Computed values

DFT (LDA) run on tetragonal La4Zn2O in I4/mmm, #139, (001) facet, 21.8 Å thin film finished: electron work function = 2.28 eV
vdW-DF3-opt1 run on BaAg2In2 in P4/nmm, (100) surface, 9.5 Å film (remark: doubtful: the cells may differ in a second way, such as a distortion that only some of them made, so their differences needn't come from the stated change) finished: electron work function = 3.66 eV
vdW-DF2 run on cubic TaRu2Fe in Fm-3m, #225, (110) facet, 8.6 Å thin film finished: electron work function = 4.98 eV
DFT-PBEsol run on orthorhombic FePd6Au5 in Cmmm, #65, (010) facet, 17.9 Å thin film finished: electron work function = 5.30 eV
DFT-PBEsol run on tetragonal FeRh2Sn in I4/mmm, #139, (100) facet, 6.1 Å thin film finished: electron work function = 4.60 eV
r2SCAN+SOC run on monoclinic W2GeSi3 in P21/m, #11, (100) facet, 9.1 Å thin film finished: electron work function = 4.55 eV
DFT-r2SCAN run on orthorhombic Pd2Ni3GeSi3 in Amm2, #38, (010) facet, 5.4 Å thin film finished: electron work function = 4.87 eV
r2SCAN+rVV10 run on tetragonal MgScZr in P4/nmm, #129, (100) facet, 8.0 Å thin film finished: electron work function = 3.33 eV
DFT-HSE06 run on tetragonal Y4AsTe3 in I4/mmm, #139, (100) facet, 15.0 Å thin film finished: electron work function = 2.88 eV
BEEF-vdW run on trigonal Co2PtTe6 in P-31m, #162, (11-20) facet, 13.4 Å thin film finished: electron work function = 5.22 eV
r2SCAN+rVV10 run on monoclinic Fe3CoNi6 in P21/m, #11, (010) facet, 8.0 Å thin film finished: electron work function = 5.01 eV
rev-vdW-DF2 run on rhombohedral Hf2GaC in R-3m, #166, (11-20) facet, 9.8 Å thin film finished: electron work function = 3.58 eV
DFT-r2SCAN run on hexagonal CaYPd4Al2 in P-6m2, #187, (11-20) facet, 4.3 Å thin film finished: electron work function = 3.67 eV
DFT-PBEsol run on orthorhombic Ti2TaSi6 in C222, #21, (001) facet, 6.5 Å thin film finished: electron work function = 3.96 eV
DFT-HSE06 run on PdNi2Sn4 in C2/m, (110) surface, 7.8 Å film finished: electron work function = 4.63 eV
DFT (LDA) run on PdAu3In2 in C2/m, (100) surface, 11.9 Å film finished: electron work function = 4.51 eV